Simulation summary

Q: What does r2SCAN give for the yttrium nickel silicide YNi2Si2 (P4/nmm, tetragonal) (species: Al, start: crystal)?
A: The energy liberated by reaction with solid Al is 0.50 eV per Al atom and the first-step mass gain due to Al uptake is 13.7 %.

Task: estimate the r2SCAN+rVV10 result for a rutile-type IrO2(101)/hexagonal ZrNi3(0001) stack, coincidence cell 2.
Answer: interface separation energy 3.81 J/m2, minimum distance across the interface d_min 1.91 Å and ΔΦ (IrO2 relative to ZrNi3) 0.659 eV

Q: What does r2SCAN give for Hf6CoGeSb (P-6)?
A: The enthalpy of formation is -0.52 eV per atom.

Q: What does r2SCAN+rVV10 give for a Chevrel-phase Mo3Te4(10-11)/rhombohedral Al2O3(01-12) stack?
A: The minimum distance across the interface d_min is 2.44 Å and the interface dipole (ID) is 0.163 eV.

Q: What does r2SCAN+rVV10 give for C2/c Pd5B2(100) on R-3 ZnPdF6(01-12)?
A: The minimum distance across the interface d_min is 1.32 Å and the interface dipole (ID) is -4.08 eV.

Q: What does r2SCAN+rVV10 with HSE06 band edges give for the cubic SrF2(110)/α-Ge3N4(10-10) heterojunction?
A: The hole barrier from SrF2 into Ge3N4 is -3.55 eV and the electron barrier from Ge3N4 into SrF2 is 1.70 eV.

Q: What does a dielectric-dependent hybrid + spin-orbit coupling give for the interface of PbTiO3 with NaSb0.5Ta0.5O3, pseudomorphic on NaSb0.5Ta0.5O3(001)?
A: The hole barrier from PbTiO3 into NaSb0.5Ta0.5O3 is 2.02 eV, the theoretical bandgap of PbTiO3 is 2.29 eV and the theoretical bandgap of NaSb0.5Ta0.5O3 is 5.51 eV.

Q: What does r2SCAN+rVV10 give for a cubic ZrN(100)/B1 MgO(100) stack?
A: The minimum distance across the interface d_min is 2.43 Å and the interface dipole (ID) is 0.896 eV.

Task: estimate the r2SCAN+rVV10 with HSE06 band edges result for the cubic BaO(100)/orthorhombic perovskite YScO3(001) heterojunction, coincidence cell 3.
Answer: hole barrier from BaO into YScO3 0.786 eV and electron barrier from YScO3 into BaO -2.29 eV

Task: estimate the r2SCAN+U result for the calcium copper oxide CaCu2O4 (I41/a, tetragonal).
Answer: ρ_calc 5.02 g/cm^3 and energy relative to the most stable decomposition products -44 meV atom⁻¹

Q: What does r2SCAN+rVV10 give for Pm-3m PrCd(100) on P63mc AlN(10-10), fit 4 (remark: this method failed a lab check: work of separation)?
A: The interface separation energy is 2.08 J/m2.

Q: What does r2SCAN+rVV10 give for a face-centered cubic Pt(111)/cubic Nb3Ge(110) stack, coincidence cell 2?
A: The interface separation energy is 6.17 J/m2, the minimum distance across the interface d_min is 2.55 Å and the ΔΦ (Pt relative to Nb3Ge) is 2.09 eV.